First-principles data

We ran PBEsol on the B step (close-packed, with a triangular microfacet) on the (111) surface of Co (Fm-3m) (unreconstructed, one layer high, from the vicinal (331) surface with terraces 5.0 Å wide) (remark: the same calculation in r2SCAN+rVV10 missed its lab check) and found that its formation energy per step-edge period is 469 meV and its ledge energy per unit length is 191.4 meV/Å.